{"formula": "(10-10) Cr2CN surface", "sg": "P6_3/mmc, hexagonal", "xc": "DFT (r2SCAN)", "work function [eV]": 4.35}